Calculated properties

a model fitted to full electron-phonon transport (PBEsol, on bands fitted to HSE06's) run on CaMgO₆Sn₂ (#146), carriers: electrons finished: best power factor with electrons, as a mean over directions, by a model fitted to full matrix elements = 4.2 μW/(cm K²)